1. VCo in Pm-3m: DFT-r2SCAN average volume per atom 12.1 Å³/atom
2. SmRh$_2$Ge$_2$ in I4/mmm: DFT-r2SCAN average volume per atom 17.8 Å³/atom
3. olivine MnFeSiO$_4$: r2SCAN+U+rVV10 average volume per atom 11.2 Å³/atom
4. Ra$_3$Ge$_4$P$_6$ in P2$_1$/m: DFT-r2SCAN average volume per atom 26.8 Å³/atom
5. ZnGaAlTe4 in I-4: r2SCAN+rVV10 average volume per atom 30.2 Å³/atom
6. TlSeS in C2/c: r2SCAN+rVV10 average volume per atom 27.7 Å³/atom
7. CuN$_3$ in I4$_1$/amd: r2SCAN+rVV10 average volume per atom 11.4 Å³/atom
8. Ti$_4$Sn in P2$_1$/m: DFT-r2SCAN average volume per atom 18.1 Å³/atom
9. BiSc6Te4 in Cmcm: DFT-r2SCAN average volume per atom 26.1 Å³/atom
10. V8Al3 in C2/m: DFT-r2SCAN average volume per atom 13.8 Å³/atom
11. BaSrAuN in R3m: DFT-r2SCAN average volume per atom 26.0 Å³/atom
12. ErTiSi in P4/nmm: DFT-r2SCAN average volume per atom 20.1 Å³/atom